Simulation summary

At the DFT-HSE06 level, trigonal BaAgCuSiTe4 [No. 144] (temperature: 400) shows a lattice thermal conductivity in its best direction at 400 K by the Boltzmann equation in HSE06 of 0.47 W/(m K), a mean lattice thermal conductivity with one isotope of each element at 400 K by the Boltzmann equation in HSE06 of 0.46 W/(m K), a share of the heat-carrying phonons' scattering that is by four-phonon collisions at 400 K by the Boltzmann equation in HSE06 of 14.9 %, a free path beyond which half of the heat is carried at 400 K by the Boltzmann equation in HSE06 of 24.7 nm, a lattice thermal conductivity along a at 400 K by the Boltzmann equation in HSE06 of 0.47 W/(m K) and a lattice thermal conductivity along b at 400 K by the Boltzmann equation in HSE06 of 0.47 W/(m K).